Calculated properties

formula  symmetry  case  method  remark  result
gas-phase dissociative ionization e⁻ + GeMe3(O2CH) → GeMe2(O2CH) + CH3⁺ + 2 e⁻  -  -  PBE0-D3(BJ)//ωB97X-D3(BJ)  not checked against measurements  E$_{th}$ (thermochemical, 0 K) 13.38 eV
a-InGaZnO (In:Ga:Zn = 2:1:3)  -  O atom (bonded to 1 Ga and 3 Zn; 3.09 Å from the defect) at an O vacancy (charge 0; the missing O was bonded to 2 In, 1 Ga and 1 Zn; nearest metals Ga at 1.7 Å, In at 2.1 Å, In at 2.4 Å, Zn at 2.7 Å and Zn at 2.9 Å)  r2SCAN meta-GGA  such values missed their lab check; a learned potential made the glass; it may ionize in a larger cell  C_Q(¹⁷O) 1.73 MHz; asymmetry η$_{Q}$ of the quadrupole coupling tensor 0.20
hydroxylated monoclinic HfO2(-111), with 2.3 terminal OH and 2.3 bridging OH per nm²  -  O atom (in C9H17HfN2O3; bonded to 2 O) of the adsorbed product of the step O-Hf(C5H5)(NMe2)2* + O3 → O-Hf(NMe2)2(C5H5O3)* (earlier: HfCp(NMe2)3 binds at O-H and loses NMe2 as HNMe2), coverage 0.76 per nm²  HSE06 ΔSCF on r2SCAN+rVV10 geometries  not checked against measurements; the product may have lower forms; less sure, as electrons probably drifted into a level that the hole pulls down  core-level O 1s binding-energy shift (relative to O bonded to 2 O in gaseous O3) -7.78 eV
ZnO (space group P6_3mc) doped with 5.9×10²⁰ cm⁻³ of Hf replacing 1.39% of the Zn atoms  -  neutral dopants arranged periodically, fixed undoped r2SCAN cell, without spin-orbit interaction  TASK on r2SCAN geometries  the same calculation in HSE06 missed its lab check  calculated band-gap change ΔE$_{g}$ for jellium electron doping of the pure host to the same carrier concentration -0.061 eV; increase in the absorption threshold energy on adding the same number of electrons to the undoped host in jellium 1.230 eV; optical effective mass m*$_{opt}$ of the dopant-free host with as many extra electrons and a uniform neutralizing background 0.458 mₑ; unscreened free-carrier plasma energy of the undoped crystal with as many electrons and a uniform neutralising background 1.88 eV
tetragonal (P42/nmc) ZrO2 with Ti on 6.25% of the cation sites  -  clamped to the polar phase's (001) plane at 0% biaxial strain, in its own lowest orientation, one quasi-random Zr30Ti2O64 cell  r2SCAN+rVV10  not checked against measurements  tr(ε$_{∞}$)/3 5.13
amorphous ZrO2 on amorphous SiO2  -  O atom (bonded to 4 Zr at 2.14 to 2.34 Å; 2.2 Å into the amorphous ZrO2 from the interface) in a stack  r2SCAN ΔSCF on HSE06 geometries  atoms' shifts narrowly missed their lab check; one small model of the interface  core-level shift (CLS) of O 1s from its mean binding energy at interior sites of the amorphous ZrO$_{2}$ -0.06 eV
Mo replacing Si at the (011) twin boundary of C54-type TiSi$_{2}$  -  0.88 at./nm² of solute, a < b < c  PBEsol + Landauer transport  the same calculation in r2SCAN missed its lab check on pure metals' clean boundaries; may not be converged  excess specific resistance relative to the clean boundary 0.277 fΩ m²; area-normalized resistance 1.06 fΩ m²; average probability of electron reflection 39.3 %; G/A (Landauer) 0.3709 ×10¹⁵ S/m²
Cl(ads) as an atomic adsorbate on Si-terminated NbSi$_{2}$(10$\bar{1}$2)  -  -  detailed balance with unit sticking on r2SCAN+rVV10//rev-vdW-DF2  the same calculation in rev-vdW-DF2 missed its lab check on binding energies  log10 of the desorption rate constant in s⁻¹ at 200 °C -25.7; log10 of the desorption rate constant in s⁻¹ at 300 °C -18.7; log10 of the desorption rate constant in s⁻¹ at 400 °C -13.8
self-trapped holes (a peroxide at charge +2) in amorphous InGaZnO4 of low density (5.53 g/cm³)  -  on atoms within a few Å of an O site at the top of the valence band, originally bonded to Zn at 1.89 Å, Zn at 1.91 Å, In at 2.13 Å  HSE06 (relaxed in HSE06)  a learned potential made the glass; not checked against measurements, and a related check on crystals missed; one site in one model  correlation energy U -0.04 eV
gaseous MoCl2(CO)3⁺  -  doublet, cation of: tricarbonyldichloromolybdenum  PBE0-D3(BJ)//ωB97X-D3(BJ)  -  electronic energy of the S = 3/2 state relative to the S = 1/2 state 0.40 eV
outward migration of hydrogen at Cu(111)  -  hydrogen at 2.0 atoms per nm², moving from its lowest energy minimum at depths of 2.15 to 4.3 Å to its lowest at depths up to 2.15 Å  RPBE on rescaled rev-vdW-DF2 geometries  -  overall ΔE‡ (no ZPE correction) 0.33 eV
the reaction CH3CH2CH2C* → CH3CH2CHC* + H* on Ni(111)  -  -  rev-vdW-DF2  this method missed its lab check  E$_{a}$ from the adsorbed reactant 0.76 eV
interstitial O in amorphous In-Ga-Zn oxide (In:Ga:Zn = 3:2:1)  -  at a site where it rests at charge 0 as a peroxide ion, with O bonded to Ga at 1.97 Å, Ga at 2.02 Å, Zn at 2.15 Å, and O bonded to In at 2.18 Å, Zn at 2.24 Å  DD-PBE0  a learned potential made the glass; not checked against measurements, and a related check on crystals missed; a single hole may be bound too weakly; one site in one model  correlation energy U -1.14 eV
In-Zn-O in the amorphous phase (In:Zn at. ratio 1:3)  -  Zn atom (bonded to 4 O at 1.93 to 2.05 Å), undefected host, quenched structure no. 2  r2SCAN with semicore states  such values missed their lab check; a learned potential made the glass  ⁶⁷Zn quadrupole coupling C_Q (eQV_zz/h) 19.1 MHz
gas-phase dissociative ionization e⁻ + NiCl2(thf) → NiCl(thf) + Cl⁺ + 2 e⁻  -  thf: tetrahydrofuran  ωB97M-V//ωB97X-D3(BJ)  not checked against measurements; the double hybrid and the other functionals disagree  E$_{th}$ (thermochemical, 0 K) 16.36 eV
atomic Cl adsorbed on Si-terminated MnP-type RhSi(011) (axes b < a < c) precovered with 3.8 (Cp) per nm²  -  lateral cell area: 1.58 nm²  r2SCAN+rVV10//rev-vdW-DF2  the same calculation in rev-vdW-DF2 missed its lab check on clean surfaces; the layer rearranges into a higher form than its reference, and a lower one may exist; the search may have missed a lower arrangement of the layer; the clean surface's cell may differ in width  adsorption energy difference from the bare surface (positive if weaker) 0.40 eV
aqueous conversion of [CrF(H2O)5]⁺ (octahedral, quintet) to [CrF(H2O)3]⁺ (square planar, quintet)  -  balanced with H2O(l)  ωB97M-V/SMD//B3LYP-D4 with no outer waters  not checked against measurements  standard Gibbs energy change (ΔG°, 25 °C) 2.8 kJ/mol
[Co(C$_{2}$H$_{3}$N$_{3}$)(H$_{2}$O)$_{5}$]³⁺ complex in water  -  octahedral, singlet, ligand bound by 1 ring N, protonated at ring N; ligand, in any protonation state: 1,2,4-triazole  B3LYP-D4/C-PCM with no outer waters  -  d(Co–N_ring) 1.899 Å; distance from Co to the nearest coordinated water oxygen 1.910 Å; length of the longest cobalt–water bond 1.939 Å
Al  Fm-3m  Au on Al's site at the intrinsic stacking fault on (111)  PBEsol on rescaled r2SCAN geometries (VASP)  not checked against measurements  E$_{seg}$ at the site nearest the fault plane, negative for binding 0.016 eV; minimum segregation energy among sites near the fault, negative if attractive -0.041 eV
gas-phase reaction Ga(dmp) → Ga + dmp  -  dmp: 3-dimethylaminopropyl  CCSD(T)//PBE0-D3(BJ)  not checked against measurements  bond dissociation enthalpy (BDE) at 298 K 292.5 kJ/mol
the gas-phase dissociative ionization e⁻ + TiF4(CO) → TiF3(CO)⁺ + F + 2 e⁻  -  -  B2GP-PLYP-D3(BJ)//ωB97X-D3(BJ)  not checked against measurements  E$_{th}$ (thermochemical, 0 K) 13.63 eV
fluorinated monoclinic ZrO2(-111), with 18.0 F per nm²  -  ligand transfer F* + BCl3 → Cl* + BFCl2, which hands Cl to a top Zr atom (originally bonded to 5 F and 3 O), 1.33 nm² cell  r2SCAN+rVV10  this method missed its lab check on barriers; a higher saddle may lie on the way; the starting site has a lower form; the surface is metastable, as it has a lower form  activation energy E$_{a}$, referenced to the adsorbed state 0.45 eV; apparent activation barrier relative to the separated reactants 0.00 eV; barrier for the reverse step, starting from an intermediate 0.17 eV
β-Ga2O3 (C2/m) with Br on 2.78% of the O sites (1.6×10²¹ cm⁻³)  -  periodic array of neutral dopants, site beside 3 Ga (1 of them tetrahedral), at the undoped r2SCAN lattice, no spin-orbit coupling  LAK on r2SCAN geometries  the same calculation in HSE06 missed its lab check; forms that distort the whole host were lower  rigid-band optical effective mass of the undoped host along the a axis at the same electron density 0.498 mₑ; optical mass for E ∥ b in the rigid-band model of the undoped crystal at matched electron density 0.478 mₑ; rigid-band optical effective mass of the undoped host along c* at the same electron density 0.475 mₑ
alpha-quartz SiO$_{2}$  P3$_{2}$21  Ga on the Si site paired with H in an interstitial position, overall spin moment 1 μB when the defect charge is -1, 0 μB when it is -2, metastable arrangement when it is -2  r2SCAN + one-dimensional multiphonon theory with HSE06 coupling  it has rearranged away from the named sites; one charge is never the lowest (negative U); the pair isn't bound at some charges; the repulsion is overstated; such values missed their lab check badly, and real capture can be far faster  direct MPE electron capture cross section at 300 K (initial charge -1) 1.7e-22 cm²